Computed values

Formula & Symmetry & Method & Remark & Polycrystalline transverse sound velocity [km/s] & Debye temperature Θ$_{D}$ from the average sound velocity [K] \\
\hline
Zr8SeS3 & Imm2 & PET-OMAD-S (machine-learned potential) & - & 2.788 & 341.5 \\
monoclinic ordered WAl$_{0.5}$Ga$_{0.5}$Se$_{4}$ & Cm, monoclinic & PBEsol & - & 2.152 & 259.1 \\
triclinic cesium copper nickel arsenide (Cs$_{4}$CuNi$_{3}$As$_{4}$) & P1, triclinic & PET-OMat-S (machine-learned potential) & - & 1.540 & 162.2 \\
triclinic ordered MgAl$_{0.5}$Ga$_{1.5}$S$_{2}$Se$_{2}$ & P1, triclinic & PBEsol & - & 2.331 & 270.3 \\
orthorhombic barium zinc bismuth antimonide (Ba$_{2}$ZnBiSb) & Cmc2$_{1}$, orthorhombic & PET-OMat-S (machine-learned potential) & - & 1.588 & 156.1 \\
tetragonal VW$_{3}$Pd$_{2}$ intermetallic & P4mm, tetragonal & PBEsol & - & 2.075 & 284.0 \\
orthorhombic MgGeSbAs & I2$_{1}$2$_{1}$2$_{1}$, orthorhombic & PET-OMat-S+D3(BJ) (machine-learned potential) & - & 2.095 & 231.1 \\
La2Zn2AlIn & Cm & r2SCAN & - & 2.511 & 285.5 \\
monoclinic Zn$_{6}$Hg$_{4}$Cd$_{2}$Te$_{5}$Se$_{7}$ & C2, monoclinic & MACE-MPA-0 (machine-learned potential) & - & 1.671 & 180.6 \\
BaAlGaSe4 & Ama2 & PBEsol & - & 1.904 & 207.2 \\
monoclinic PtCd$_{3}$Ag intermetallic & Cm, monoclinic & PET-OMat-S (machine-learned potential) & - & 1.294 & 163.1 \\
triclinic ordered Mg$_{0.5}$Zn$_{1.5}$GaPN$_{4}$ & P1, triclinic & HSE06 & - & 4.515 & 678.3 \\
orthorhombic ordered Ga$_{2}$S$_{2}$Te$_{0.75}$Se$_{0.25}$ & Pmm2, orthorhombic & PET-OMat-S (machine-learned potential) & - & 2.136 & 235.0 \\
Ti3CoIr2Rh3Al3 & Imm2 & MACE-MPA-0 (machine-learned potential) & doubtful: it relaxed to a cell whose proportions differ from the given one's by over 8% & 2.460 & 342.9 \\
Ba2Sn3PbTe6 & Cm & PET-MAD-S 1.6 (machine-learned potential) & - & 1.825 & 182.1 \\
monoclinic GaAgMg$_{2}$SeS$_{3}$ & Cm, monoclinic & SevenNet-l3i5 (machine-learned potential) & - & 2.231 & 260.9 \\
FeCoRh2As4 & Cc & PET-OMat-S (machine-learned potential) & - & 2.696 & 366.3 \\
orthorhombic ordered MgHf$_{0.5}$Zr$_{1.5}$In & Fmmm, orthorhombic & PET-OMat-S (machine-learned potential) & - & 2.371 & 282.1 \\
orthorhombic Nb$_{3}$Sc$_{6}$Li$_{2}$NaN$_{12}$ & Fmm2, orthorhombic & PBEsol & - & 4.898 & 728.1 \\
Sc2Al4As5Se & C2 & PBEsol & - & 3.024 & 376.2 \\
monoclinic Ti$_{4}$C$_{2}$SnPb & P2/m, monoclinic & r2SCAN & - & 2.935 & 391.8 \\
orthorhombic Gd$_{2}$YZn$_{6}$Al$_{6}$ intermetallic & Fmmm, orthorhombic & MACE-MPA-0 (machine-learned potential) & - & 2.988 & 371.3 \\
rhombohedral ZnAgCr$_{4}$Te$_{2}$Se$_{6}$ & R3m, rhombohedral & PET-OMat-S (machine-learned potential) & - & 1.954 & 230.4 \\
triclinic Hg$_{5}$CdS$_{2}$Se$_{4}$ & P1, triclinic & PET-OMAD-S (machine-learned potential) & - & 1.359 & 151.3 \\